Simulation summary

formula & case & theory & remark & result \\
\hline
In-doped rocksalt AlN with 50% of the cation sites substituted & zero pressure, one Al24In24N48 SQS & HSE06 on r2SCAN+rVV10 geometries & this method missed its lab check & computed bandgap (counting any defect levels) 2.78 eV \\
Mg and Ti co-doped wurtzite AlN (8.33% and 8.33% of cation sites, respectively) & (0001) layer biaxially strained by 0%, one Al40Mg4Ti4N48 quasirandom cell, no configurational averaging & GGA-PBEsol & the same calculation in HSE06 missed its lab check & computed bandgap (counting any defect levels) 1.98 eV \\
Er-doped, O-deficient tetragonal ZrO2 (P42/nmc) with Er on 6.25% of cation sites and compensating vacancies on 1.56% of O sites & polar-phase (111) in-plane lattice, ε_∥ = +2%, this phase in its lowest-energy epitaxial orientation, single quasirandom Zr30Er2O63 supercell & GGA-PBEsol & not checked against measurements; the tetragonal cell is distorted, and is tetragonal only on average; 4f levels left out & computed bandgap (counting any defect levels) 3.99 eV \\
CaZrO3 perovskite & (001)-oriented film under +3% biaxial strain, space group Cc & DD-PBE0 on r2SCAN+rVV10 geometries & not checked against measurements & computed bandgap 6.41 eV \\